At the MACE-MPA-0 (machine-learned potential) level, the (10-10) hexagonal Mg3SeTe2 surface (P6_3mc) (7.8 Å thin film) shows a surface energy of 0.28 J/m^2.
According to r2SCAN+D3(BJ)-ATM, a nanosheet of trigonal TiPBr (P3m1) (number of layers: 3) has an energy of cleavage of 0.34 J/m^2.
According to PBE, a sheet of Bi3SbS6 (remark: doubtful) has an E_vac − E_VBM of 6.13 eV.
According to PBE, a sulfur-for-selenium substitution (S(Se)) in trigonal PdTeSe (P3m1) (1/9 substitution) has a density of states N(E) averaged over approximately E_F ± 0.4 eV of 0.441 states/eV per atom.
At the r2SCAN+SOC level, a neutral N vacancy (next to 3 Hf, 2 Ti and 1 Zr) in Hf2ZrTi2N5 (C2/m) (30-atom cell, from the pure elements) (remark: doubtful: it includes the strain energy of another functional's geometry) shows an E_f of 3.53 eV.
At the PBEsol level, the (010) monoclinic Ge3STe2 surface (Cm) (4.0 Å thin film) shows an E_vac − E_VBM of 4.67 eV.
At the WC level, the (010) monoclinic InGaAlP3 surface (Cm) (7.9 Å thin film) (remark: doubtful: it includes the strain energy of another functional's geometry) shows a surface energy of 0.85 J/m^2.
At the r²SCAN level, tetragonal platinum(II) sulfide (PtS) (P4_2/mmc) shows a C44 of 29.09 GPa, a Poisson's ratio (Voigt–Reuss–Hill average) of 0.387, a polycrystalline longitudinal elastic wave velocity v_l of 4.364 km s⁻¹, a transverse elastic wave velocity in the polycrystal of 1.877 km s⁻¹ and a θ_D from elastic constants of 238.0 K.
At the vdW-DF-C09 level, triclinic NbSeS (P-1) shows a calculated band gap of 0.00 eV.
According to PBEsol, the (100) surface of Li2Mg (Cmcm) (7.3 Å film) (remark: doubtful: it includes the strain energy of another functional's geometry) has a surface energy of 0.64 J/m^2.
According to r2SCAN+rVV10, the (100) monoclinic Ni2Cu3 surface (C2/m) (3.6 Å thin film) has a net magnetic moment μ of 0.27 μB/atom.
At the PET-OMat-S (machine-learned potential) level, a neutral Cr vacancy in MoCrC2 (P-3m1) (36-atom cell, from the pure elements) shows an E_f of 4.32 eV.
According to PBE, tetragonal tin disulfide (SnS2) (I4_1/amd) has an a-axis length of 7.460 Å and a c-axis lattice parameter of 10.54 Å.
At the LDA level, cubic Ba2SnTiO6 (Fm-3m) shows a calculated largest spacing between adjacent energy levels near the Fermi level of 2.738 eV and a calculated energy separation between the highest filled and lowest empty states of 2.738 eV.
According to PBEsol, a nitrogen-for-oxygen substitution (N(O)) (next to 4 Mg and 2 Zn) in monoclinic Mg5ZnO6 (C2/m) (1/12 substitution) has a net μ_spin per cell of 1 Bohr magnetons and a maximum site-projected spin moment of 0.441 Bohr magnetons.
At the HSE06@PBE level, a (100) film of RbGaF4 (about 7 Å thick (on the ordered crystal's own axes), with H for the outermost F) shows an E_vac − E_VBM of 8.51 eV.